DFT results

Q: What does DFT (PBEsol) give for a Zn4Pd2Y(100) slab (space group P42/mnm) (11.0 Å thick film)?
A: The density of states within about 0.2 eV of the Fermi energy is 0.476 states/eV per atom.